Calculated properties

Au<sub>2</sub>(SeO<sub>3</sub>)<sub>2</sub>(SeO<sub>4</sub>) in Cmc2<sub>1</sub>, No. 36
functional: HSE
theoretical least direct gap: 2.81 eV
theoretical band gap with spin-orbit coupling: 2.78 eV